Calculations on a sheet of AlSCl (P3m1) (3 layers) with HSE06+D3 (remark: doubtful) yield an ionization energy of 8.78 eV.
With PBEsol, we obtain for Br substituting for P in zinc-blende BP (F-43m) (1 in 27) a theoretical gap between filled and empty levels of 0.000 eV.